Simulation summary

Task: estimate the PET-OMAD-S (machine-learned potential) result for orthorhombic LuScNb2Si2 [Ima2].
Answer: B0 105 GPa

Q: What does PBEsol give for SnGeSeTe [R3m] (-1% biaxial strain in the (10-10) plane)?
A: The ΔE vs. the undeformed cell is 1.380 meV atom⁻¹ and the mean biaxial stress (tension positive) is -0.804 GPa.

Q: What does PET-OMat-S (machine-learned potential) give for cubic MgNbRuAl [F-43m]?
A: The lowest optical-branch frequency at the BZ center (negative for an imaginary mode) is 180.3 1/cm.

Q: What does HISS give for monoclinic HfMnAu6 [C2/m] (ε_[010] = +3.6%, uniaxial)?
A: The computed E_gap is 0.00 eV.

Task: estimate the SevenNet-l3i5+D3(BJ) (machine-learned potential) result for CSe2 [Pbcn].
Answer: volume 33.1 Å3/atom

Task: estimate the optB88-vdW result for CsAg2PS4 [I-42m].
Answer: volume 24.9 Å3/atom

Task: estimate the PBEsol result for Pr2S2Te [I4/mmm].
Answer: total magnetic moment per atom 0.80 μB per atom

Q: What does r2SCAN+rVV10 give for TaVB4 [Pmma]?
A: The volume is 8.5 Å3/atom.

Task: estimate the SevenNet-0 (machine-learned potential) result for Nb2AlC MAX phase [P63/mmc].
Answer: volume 14.8 Å3/atom

Q: What does r2SCAN0 give for trigonal CaB2F8 [P-3m1]?
A: The computed E_gap is 11.59 eV.

Task: estimate the AM05 result for Li2MnSiSe4 [I-42m] (+1.5% biaxial strain in the (001) plane).
Answer: largest local magnetic moment (spin contribution) 4.249 Bohr magnetons

Q: What does LDA give for monoclinic TeAsI [C2/m]?
A: The computed E_gap is 0.41 eV.